Simulation summary

With GGA-PBEsol, we obtain for tetragonal BeZn3S4 in I-42m a calculated band gap of 2.75 eV.
Calculations on TiZn2Si in P4/mmm (-2% biaxial strain in the (001) plane) with r²SCAN yield a strain normal to the (001) plane of 1.239 %.
Calculations on tetragonal CaIr2SiGe in I4mm with HSE12s (remark: without LO-TO splitting) yield a highest zone-center phonon of 413 cm⁻¹.
With r²SCAN, we obtain for Nb3B4 in Immm (+3% shear strain between [010] and [001]) a lowest optical phonon at the zone centre (negative if imaginary) of 197.3 cm⁻¹.
With r²SCAN, we obtain for tetragonal Pb3HgS4 in P4/mmm a formation energy of -0.51 eV per atom.
With PBEsol+DMFT, we obtain for tetragonal BaCoPtP2 in I-4m2 a largest lasting moment of a d shell in the paramagnet of 0.618 μB, a largest instantaneous moment of a d shell of 1.501 μB and a mass enhancement of the quasiparticles of 1.581.
With HISS+SOC, we obtain for Cs2SnCl2I2 in I4/mmm (+1.6% biaxial strain in the (100) plane) a calculated band gap of 2.15 eV. As measured, unstrained Cs2SnCl2I2 (I4/mmm) has an optical gap of 2.62 eV (powder, diffuse reflectance).
With EAM (force field), we obtain for orthorhombic Ta2Al3Co3 in C222 (remark: doubtful: it relaxed to a cell whose proportions differ from the given one's by over 8%) a volume of 14.5 Å³ per atom.
Calculations on tetragonal Mg2PbGeP4 in I-4 with MACE-MPA-0 (machine-learned potential) yield an elastic constant C44 of 25.02 GPa, a Poisson's ratio (Hill average) of 0.367, a longitudinal speed of sound in a polycrystal of 4.848 km/s, a transverse speed of sound in a polycrystal of 2.222 km/s and an elastic Debye temperature of 255.8 K.
With vdW-DF2, we obtain for tetragonal SrCaTi2N4 in P4mm (remark: doubtful) an electron effective mass of 0.34 electron masses.
With HSE, we obtain for tetragonal Ag2CuAsSe4 in I-4 an electron effective mass of 0.09 electron masses.
With rVV10, we obtain for trigonal SnMo3S5Te3 in P3m1 a volume of 23.0 Å³ per atom.
Calculations on Y2PtNi in P4/mmm with r²SCAN+rVV10 (remark: doubtful) yield a mean Fermi velocity of 6.412 10⁵ m/s.
With r²SCAN, we obtain for hexagonal Sc2Cd in P6_3/mmc a formation energy of -0.25 eV per atom.
With HSE, we obtain for tetragonal Sr2Se3 in I4_1md (P = 2 GPa) a lattice constant a of 5.843 Å, a lattice constant c of 15.85 Å, a density of 5.059 g/cm³, a mean distance to the nearest neighbour of 2.770 Å, a shortest distance from Se to its first shell of neighbours of 2.381 Å and a longest distance from Se to its first shell of neighbours of 3.181 Å.
With GGA-PBEsol, we obtain for CdGaAsS in R3m an elastic Debye temperature of 278.9 K.
With BEEF-vdW, we obtain for Ca4AlAs in P4/mmm a density of states within about 0.2 eV of the Fermi level of 0.438 states/eV per atom.
Calculations on orthorhombic SiC in Amm2 with rev-vdW-DF2 yield a density of states within about 0.2 eV of the Fermi level of 0.367 states/eV per atom.
With GGA-PBEsol, we obtain for tetragonal Sc4ZrO4 in I4/m a volume of 12.2 Å³ per atom.
With r²SCAN, we obtain for NbZr3 in Pmm2 a density of states within about 0.2 eV of the Fermi level of 0.996 states/eV per atom, a mean Fermi velocity of 3.567 10⁵ m/s, a Drude plasma energy (mean over directions) of 4.487 eV and a resistivity times mean free path, ρλ (mean over directions) of 11.40 10⁻¹⁶ Ω m².
With GGA-PBEsol, we obtain for monoclinic CdPbSn2S3Se in Pm (constrained to the PbGeSn2S3Se lattice) a mean distance to the nearest neighbour of 2.767 Å and a mean distance from the Cd site to its 3 nearest neighbours of 2.686 Å.
Calculations on SnSi9 in I-4 (on the lattice of GeSi9) with HSE yield a calculated band gap of 1.08 eV.
With rSCAN, we obtain for Al3InP3Sb in Pmm2 (remark: doubtful: it includes the strain energy of another functional's geometry) a formation energy of -0.53 eV per atom.
Calculations on orthorhombic HfNbC2 in Pmmn with HSE (remark: doubtful: it includes the strain energy of another functional's geometry) yield a formation energy of -0.89 eV per atom.